Computed values

Crystal	Space group	System	Functional	Result
ZrTiSi2Ge2	P2	-	PBEsol	ΔE_f -0.59 eV per atom
AlBSb2	P-4m2	Si substituting for B (Si(B)), 1 out of 8	PBEsol	substitution energy -0.41 eV